First-principles data

Bi1 S2 Tl1 (space group R-3m, no. 166), vacancy on the Tl sublattice by HSE06 => transition level ε(0/-) measured from the VBM 0.00 eV, transition level ε(0/-) measured down from the CBM 0.83 eV
B3 Ca4 K1 O9 (space group Ama2, no. 40), vacancy on the O sublattice, site 4b at 0.25 0.03 0.59 by DD-RSH-CAM => transition level ε(2+/0) measured from the VBM 5.43 eV, transition level ε(2+/0) measured down from the CBM 3.11 eV, transition level ε(0/-) measured from the VBM 7.59 eV, transition level ε(0/-) measured down from the CBM 0.95 eV, transition level ε(-/2-) measured from the VBM 7.87 eV, transition level ε(-/2-) measured down from the CBM 0.67 eV